Simulation summary

| crystal | case | theory | remark | energy relative to the mean of the two neighbouring charge states (positive if this form is never stable) [eV] |
|---|---|---|---|---|
| low-density a-InGaZnO4 model with ρ = 4.75 g·cm⁻³ | O vacancy (charge +1; the missing O was bonded to 2 In and 1 Ga; nearest metals In at 1.8 Å, Ga at 2.0 Å, Zn at 3.0 Å, In at 3.1 Å and Ga at 3.4 Å) | hybrid DFT (HSE06) | not checked against measurements; a learned potential made the glass | 0.47 |